Simulation summary

Heusler MgNi2In, (110) slab, 6.5 Å film by PBEsol → work function Φ 4.4 eV
palladium telluride (Pd4Te) in P-42_1c, no. 114, (001) slab, 8.6 Å film by r2SCAN → work function Φ 4.7 eV
Al2BP2As in I-4m2, no. 119, (100) slab, 5.5 Å film by optB86b-vdW (remark: doubtful) → work function Φ 5.3 eV
tungsten molybdenum oxide (WMo2O8) in P-3m1, no. 164, two-dimensional structure, 1 layer by r2SCAN → work function Φ 5.9 eV